[LAK] Ti3Ru in Fm-3m (remark: doubtful: the cells may be in different spin or electronic states, so their differences needn't come from the stated change): mean atomic volume = 16 Å3/atom